{"compound": "monoclinic AlGa₂P₃", "space_group": "Cm, No. 8", "system": "ordered Cm structure with 39% unlike-atom pairs", "method": "PET-OMat-S (machine-learned potential)", "energy relative to the Cm order with 44% unlike pairs [meV/atom]": -0.189}
{"compound": "monoclinic ordered ZnS₀.₅Se₀.₅", "space_group": "Cm, No. 8", "system": "ordered Cm structure with 61% unlike-atom pairs", "method": "SCAN", "remark": "doubtful: it includes the strain energy of another functional's geometry", "energy relative to the Cm order with 44% unlike pairs [meV/atom]": -3.096}